DFT results

1. tetragonal ZrWGe (space group P4/nmm): r²SCAN unit-cell edge length a 3.814 Å, unit-cell edge length c 7.321 Å, crystallographic density D$_{x}$ 10.85 g/cm^3, nearest-neighbor distance averaged over all atoms 2.729 Å
2. monoclinic MgCdScN (space group P2/m): GGA-PBEsol atomic volume 17.6 Å³ per atom
3. monoclinic BaTi$_{2}$GaO$_{6}$ (space group Cm): HSE highest spin magnetic moment among all atomic sites 0.869 μ_B
4. orthorhombic ScHSSe (space group Cmc2$_{1}$), +3% biaxial strain parallel to (010), zero out-of-plane strain: r²SCAN+rVV10 calculated smallest direct gap 1.795 eV